Computed values

rev-vdW-DF2 predicts that the reaction CH3CH2OH* → CH3CHOH* + H* on Ru(0001) precovered with 11.8 F per nm² (1.02 nm² cell) (remark: this method missed its lab check on clean surfaces' barriers; it binds differently on the clean surface) has a transition-state energy relative to that on the clean surface, both referenced to the gas phase of 0.43 eV.
r2SCAN+rVV10//rev-vdW-DF2 predicts that the reaction MoBr4* → MoBr3* + Br* on Mo(110) precovered with 14.3 Al per nm² (1.12 nm² cell) (remark: the same calculation in rev-vdW-DF2 missed its lab check on clean surfaces' barriers; the clean surface's value is doubtful) has a transition-state energy relative to that on the clean surface, both referenced to the gas phase of 2.99 eV.
RPBE//rev-vdW-DF2 gives RhCl(PF3)2(ads) → Rh(PF3)2(ads) + Cl(ads) on Rh(211) at a Cl precoverage of 5.6 nm⁻² (simulation cell of 1.78 nm² in the surface plane) (remark: the saddle has no imaginary mode on a rigid slab; the clean surface's value is doubtful) a transition-state energy relative to that on the clean surface, both referenced to the gas phase of 2.05 eV.
RPBE//rev-vdW-DF2 predicts that the reaction HCOOH* → HCO* + OH* on Ir(211) precovered with 1.6 acac per nm² (1.82 nm² cell, acac: acetylacetonate) (remark: the layer has a lower arrangement that the search missed; counts from the reactant's rearranged layer; the top may be too high, as its layer is in a higher form than the reactant's; the search may have missed a lower arrangement of the layer; the clean surface's cell may differ in width) has a transition-state energy relative to that on the clean surface, both referenced to the gas phase of 0.34 eV.
RPBE//rev-vdW-DF2 gives the Ti(C6H6)2* → Ti(C6H6)* + C6H6* step on Si-terminated C54 TiSi2(111) at an H pre-coverage of 13.2 nm⁻² (simulation cell of 1.82 nm² in the surface plane) (remark: the layer has a lower arrangement that the search missed; the surface itself rearranges; counts from the reactant's rearranged layer; the search may have missed a lower arrangement of the layer; may include a further rebuilding of the surface; DFT didn't follow the whole path; the saddle is mainly another motion than the bond's breaking; it binds differently on the clean surface; the clean surface's value is doubtful) a transition-state energy relative to that on the clean surface, both referenced to the gas phase of 0.64 eV.
rev-vdW-DF2 predicts that the elementary step SiH3CH3* → SiH2CH3* + H* on the Si termination of Mo3Si(110) at 5.9 nm⁻² I precoverage (simulation cell of 1.35 nm² in the surface plane) (remark: this method missed its lab check on clean surfaces' barriers; the layer rearranges into a higher form than its reference, and a lower one may exist; getting through the layer probably has a higher barrier; it binds differently on the clean surface) has a transition-state energy relative to that on the clean surface, both referenced to the gas phase of 1.33 eV.
optB88-vdW//rev-vdW-DF2 gives the reaction Cu(P(CH3)3)(acac)* → Cu(CH3C(O)CHC(CH2)O)(P(CH3)3)* + H* on Al-terminated θ-CuAl2(001) precovered with 15.9 Al per nm² (1.83 nm² cell, acac: acetylacetonate) (remark: the same calculation in rev-vdW-DF2 missed its lab check on clean surfaces' barriers; the surface itself rearranges; the clean surface was searched harder than the layer; it binds differently on the clean surface) a transition-state energy relative to that on the clean surface, both referenced to the gas phase of 0.39 eV.